| crystal | space group | case | functional | remark | result | observed |
|---|---|---|---|---|---|---|
| Ga2NiCo | Pm, monoclinic | - | PET-OMat-S (machine-learned potential) | - | atomic volume 13 Å³/atom | - |
| Al4Cu3Ru | P4/mmm, tetragonal | - | DFT-PBEsol | - | elastic stiffness constant C33 183.4 GPa; elastic stiffness constant C44 107.8 GPa; isotropic Poisson ratio (VRH) 0.334; v_L (polycrystal) 5.973 km/s; transverse wave speed c_T in a polycrystalline solid 2.983 km/s; Debye temperature derived from elastic moduli 424.6 K | - |
| MnCuBaTe3 | P2_1/m, monoclinic | on the lattice of BaCuMnSe3 | SOGGA | - | calculated band gap 0.0 eV | - |
| Zr3S2Te4 | P3m1 | - | vdW-DF-C09 | - | calculated band gap 0.0 eV | - |
| Pb2Cd4SSe5 | P3m1 | - | PET-OMat-S (machine-learned potential) | - | heat of formation -0.5 eV/atom | - |
| Ga4Ag2YCa | Amm2, orthorhombic | -3% uniaxial strain along [100] | DFT (r2SCAN) | - | lattice parameter a 6.433 Å; lattice parameter b 4.600 Å; c-axis lattice parameter 10.44 Å; ρ_calc 6.707 g cm⁻³; mean nearest-neighbour (NN) spacing 2.703 Å; minimum distance from Y to its nearest neighbors 3.017 Å | - |
| B4As3P | P-43m, cubic | - | DFT (LDA) | - | bulk modulus B_0 155 GPa | - |
| TiNi2Ga | P4/mmm | - | DFT (LDA) | without LO-TO splitting | highest phonon wavenumber at q = 0 (without LO–TO splitting) 311 cm-1 | - |
| C2Sb2O6S2 | C2/c, monoclinic | at 6 GPa | HSE12s | - | calculated minimum direct band gap 2.439 eV | - |
| Nb2Ru3 | I4/mmm | on the lattice of V2Ru3 | DFT (r2SCAN) | - | calculated band gap 0.0 eV | unstrained Nb2Ru3 (phase not stated): band gap = 0 eV (a metal, no gap) |
| WCrSi4C6 | P3m1 | - | hybrid DFT (HSE06) | - | electronic density of states near the Fermi level (within about 0.4 eV) 0.140 states/eV per atom; spin polarization near the Fermi level 20.36 %; largest atomic spin magnetic moment 2.363 Bohr magnetons | - |
| Ge4Sn2STe5 | P3m1, trigonal | - | DFT (LDA) | doubtful: the gap is so narrow that the bands may be inverted | electron band mass 0.15 mₑ | - |